First-principles data

| compound | space group | functional | mean plasma frequency [eV] | experiment |
|---|---|---|---|---|
| Sr2CuAl7 | P-4m2 | r²SCAN, from the Fermi surface | 4.14 | - |
| CsCl-type IrGa | Pm-3m | r²SCAN, from the Fermi surface | 4.84 | - |
| BaCo2Si2 | I4/mmm | r²SCAN, from the Fermi surface | 3.02 | - |
| MnCo7 | Fm-3m | r²SCAN, from the Fermi surface | 5.98 | - |
| Fe3Al8 | C2/c | r²SCAN, from the Fermi surface | 1.45 | - |
| D022 titanium trialuminide | I4/mmm | r²SCAN, from the Fermi surface | 4.41 | - |
| LaCo2Ge2 | I4/mmm | r²SCAN, from the Fermi surface | 3.10 | - |
| Sr2AgAl7 | P4mm | r²SCAN, from the Fermi surface | 3.97 | - |
| W3Al2GeSi3 | C2 | r²SCAN, from the Fermi surface | 2.83 | - |
| aluminum | - | r²SCAN, from the Fermi surface | 12.33 | plasma energy 15.3 eV (Drude fit to optical data) |
| LaRh6Ge3Si | P-6m2 | r²SCAN, from the Fermi surface | 3.21 | - |
| CaSc4Rh5 | P4/mmm | r²SCAN, from the Fermi surface | 4.47 | - |